| Formula | Symmetry | Case | Method | Remark | Result |
|---|---|---|---|---|---|
| BaEuAl4O8 | P-31m, no. 162 | - | hybrid DFT (HSE06) | - | HSE06 band gap 2.21 eV |
| Be2MnF6 | C2/c, no. 15 | - | r2SCAN+U+rVV10 | - | cell volume per atom 11.7 Å3/atom |
| Ac4NiMn3O12 | P4/m | - | r2SCAN+U | - | calculated band gap 0.00 eV |
| PdTiS2 | R-3m | - | DFT (r2SCAN) | - | E_form -1.05 eV per atom |
| CuHCl2F | Pnma, no. 62 | - | DFT (PBEsol) | - | net magnetization 0.00 Bohr magnetons per atom |
| Y3Sc3FePd2 | P-62m, no. 189 | - | DFT (PBE) | - | cell volume per atom 22.4 Å3/atom |
| TlMnRhSe3 | R3m, no. 160 | - | DFT (r2SCAN) | - | E_form -0.61 eV per atom |
| CrTiSiO5 | C2/c | - | r2SCAN+U | - | energy above the lowest-energy combination of other phases -1 meV/atom |
| L10 PtCd | - | - | DFT (r2SCAN) | - | mass density 15.01 g/cm^3; cohesive energy (E_coh) 3.78 eV per atom; total DOS at the Fermi energy 0.26 per eV per atom |
| Cs2NaTiCl6 | Fm-3m, no. 225 | - | DFT (PBE) | - | cell volume per atom 29.5 Å3/atom |
| LiMgFeO3 | Imm2, no. 44 | - | r2SCAN+U | - | cell volume per atom 9.0 Å3/atom |
| Rb2GdCl5 | Cmcm, no. 63 | - | r2SCAN+rVV10 | the magnetic order is undecided | net magnetization 0.88 Bohr magnetons per atom |
| PdF4 | I4/mmm, no. 139 | - | DFT (r2SCAN) | - | mass density 4.82 g/cm^3; energy above the lowest-energy combination of other phases 151 meV/atom; cohesive energy (E_coh) 2.73 eV per atom; total DOS at the Fermi energy 0.73 per eV per atom |
| Sm2Pt2Hg | P4/mbm, no. 127 | - | DFT (r2SCAN) | 4f moments left out | net magnetization 0.00 Bohr magnetons per atom |
| Cr2I3Br3 | P1, no. 1 | - | r2SCAN+rVV10 | - | E_form -0.85 eV per atom |
| LiVO3 | R3c | - | DFT (r2SCAN) | - | net magnetization 0.00 Bohr magnetons per atom |
| Pr2Co3Si5 | Ibam | - | DFT (PBE) | - | E_form -0.69 eV per atom |
| LaCu2Ge2 | I4/mmm, no. 139 | - | DFT (PBE) | - | cell volume per atom 18.4 Å3/atom |
| Na3BeAlSi2O8 | P2_12_12, no. 18 | - | DFT (r2SCAN) | - | E_form -2.83 eV per atom |
| Ni3Zr4S8 | Cm, no. 8 | - | DFT (r2SCAN) | - | net magnetization 0.00 Bohr magnetons per atom |
| CaBiO2I | I4mm, no. 107 | - | HSE06 with spin-orbit coupling | - | calculated band gap 2.49 eV |
| Ba2Yb(BO3)2 | C2/m, no. 12 | - | DFT (r2SCAN) | - | E_form -3.06 eV per atom |
| TlAlTe2 | C2, no. 5 | non-spin-polarized | DFT (r2SCAN) | - | mass density 5.66 g/cm^3; cohesive energy (E_coh) 3.06 eV per atom |
| NaMn2As2 | I4/mmm, no. 139 | - | DFT (r2SCAN) | - | E_form -0.55 eV per atom |
| TiV3C4 | Pm-3m, no. 221 | - | DFT (r2SCAN) | - | cell volume per atom 9.2 Å3/atom |
| Zr4Ag3 | I4/mmm, no. 139 | - | DFT (r2SCAN) | - | bulk modulus B0 112 GPa |
| CsBeF3 | Pnma, no. 62 | - | r2SCAN0 | - | calculated smallest direct band-gap energy Eg,dir 10.23 eV; mass density 3.65 g/cm^3; energy above the lowest-energy combination of other phases -3 meV/atom |
| MnSnF4 | I4_1md, no. 109 | - | DFT (r2SCAN) | - | E_form -2.54 eV per atom |
| NbSeI | R3m, no. 160 | - | hybrid DFT (HSE06) | - | calculated smallest direct band-gap energy Eg,dir 1.34 eV |
| La2Mg9Sb8 | C2 | - | r2SCAN+rVV10 | - | E_form -0.69 eV per atom |
| MgIr2O6 | P4_2/mnm, no. 136 | - | DFT (r2SCAN) | - | cell volume per atom 10.5 Å3/atom |
| MnFeI2F2 | I4_122, no. 98 | - | r2SCAN+U | - | net magnetization 0.00 Bohr magnetons per atom |